Computed values

DFT-r2SCAN run on Sr3SnOS4 (Pnma) finished: formation energy from the elements = -1.88 eV/atom
r2SCAN+rVV10 run on SnTaO4 (I-42m) finished: theoretical minimum direct band gap = 3.20 eV
DFT-HSE06 run on NaLaTaMoO6 (P21) finished: theoretical electronic band gap = 2.44 eV
r2SCAN+rVV10 run on Sn3MoO6 (P21) finished: average volume per atom = 15.8 Å³ per atom
r2SCAN+rVV10 run on Mn3AgAsTe2 (P4/nmm), (001)-oriented surface finished: surface energy = 0.15 J/m^2
r2SCAN+U run on AlCrO3 (R-3), (0001)-oriented surface finished: surface energy = 1.83 J/m^2
DFT-r2SCAN run on Lu2RuO5 (C2/m) finished: formation energy from the elements = -2.85 eV/atom
DFT-r2SCAN run on Na4CuNi2MnF12 (Cc) finished: net spin moment = 0.00 Bohr magnetons per atom
DFT-HSE06 run on Cs2ZnMn2TeF6 (C2221) finished: theoretical minimum direct band gap = 3.46 eV
DFT-r2SCAN run on CrRuO4 (P21/c) finished: theoretical electronic band gap = 0.00 eV
r2SCAN with spin-orbit coupling, by independent particles and with the shift to HSE06's gap, at long wavelengths run on Cs3Sb2Br9 (P-3m1), gap: HSE06, wavelength: 589, thickness: 500 finished: static refractive index (independent-particle approximation with spin-orbit coupling) = 2.13, independent-particle birefringence in the long-wavelength limit including SOC = 0.002
diffusion Monte Carlo on cohesion (with LDA's fixed nodes, against r2SCAN+rVV10) run on AlSi5B23 (P1) finished: cohesive energy correction ΔE_coh from diffusion quantum Monte Carlo = -0.27 eV/atom